First-principles data

[GGA-PBE] ordered PbTe0.125S0.125Se0.75 (space group P2/m): excess enthalpy over a mechanical mixture of R-3m Pb4SSe3 and R-3m Pb4TeSe3 = 7.567 meV/atom